Computed values

[r2SCAN] HfCrCu6 [P4/mmm], 1 + 1 superlattice: formation energy from the elements = 0.1 eV per atom
[PET-OMat-S (machine-learned potential)] tetragonal Zn2TeSe [No. 122]: second-order elastic constant C44 = 32.84 GPa, maximum phonon frequency at Γ (simulation cell) = 195.4 cm-1, Hill-averaged Poisson ratio = 0.289, polycrystalline longitudinal sound velocity = 3.874 km s⁻¹, polycrystalline transverse sound velocity = 2.112 km s⁻¹, Debye temperature from elastic constants = 235.3 K
[PBEsol] trigonal SrEu2Bi2 [No. 164]: electronic DOS in a window of about ±0.4 eV centered on the Fermi energy = 3.174 states/eV per atom, degree of spin polarisation around E_F = 98.20 %, maximum local spin moment = 6.632 Bohr magnetons
[PBEsol] monoclinic AgInSeS [No. 6], periodic 1/1 multilayer: formation energy from the elements = -0.3 eV per atom